1. HfZrC in R3m, no. 160: DFT (r2SCAN) E_form -0.73 eV atom⁻¹
2. CaMgMo6S8 in P-1: r2SCAN+rVV10 E_form -1.08 eV atom⁻¹
3. CoIrB4 in Pmm2, no. 25, (110) surface: DFT (r2SCAN) work function φ 4.86 eV
4. CoScCrO4 in Imma, (101) surface: DFT (r2SCAN) E_surf 1.75 J/m²
5. rock-salt MgSe in Fm-3m: DD-r2SCANH with spin-orbit coupling DD-r2SCANH minimum direct gap minus fundamental gap 0.94 eV
6. LiAl2SbTe2 in I-4m2: r2SCAN+D4 magnetic moment per atom 0.00 μB per atom
7. Cd3SF4 in R-3m, no. 166: r2SCAN+rVV10 E_b (hydrogenic donor) 34.9 meV, hydrogenic donor radius 17.8 Å, static permittivity ε_s in the screened Coulomb potential of a point charge 11.5
8. Pt8Al in C2/m, no. 12: DFT (r2SCAN) magnetic moment per atom 0.00 μB per atom